Calculated properties

crystal  space group  theory  formation energy [eV atom⁻¹]
Ra4Nb4O11  P4/mmm  r2SCAN  -2.8
monoclinic HgGeS  P2$_{1}$/m, no. 11  r2SCAN+rVV10  -0.1
triclinic Bi$_{4}$O$_{7}$  P$\bar{1}$, no. 2  r2SCAN+rVV10  -1.3
Sc4SeS3  Cmmm  r2SCAN  -2.0
O3-NaTiO$_{2}$  R$\bar{3}$m, no. 166  r2SCAN  -2.7
cubic ZrCuIn  F$\bar{4}$3m, no. 216  r2SCAN  -0.3
orthorhombic HfPdGa$_{2}$  Pnma, no. 62  r2SCAN  -0.6
Ti2NbPd  P4/mmm  r2SCAN  -0.3